First-principles data

| crystal | system | theory | remark | reverse barrier [eV] |
|---|---|---|---|---|
| wurtzite ZnO(10-10), fluorinated, F coverage 11.9 nm⁻² | etch step *ZnF + HF(g) → *ZnF-F + H (on 1 O), where F is shared with Zn and Zn (HF splitting its H-F bond), Zn site with starting neighbours O 1.88 Å, O 1.93 Å, O 1.99 Å, F 2.05 Å, cell area 1.34 nm² | RPBE//r²SCAN+rVV10 | not checked against measurements; a higher saddle may lie on the way; the saddle covers only a later part of the step; the saddle covers only part of the step; the surface is metastable, as it has a lower form | -0.16 |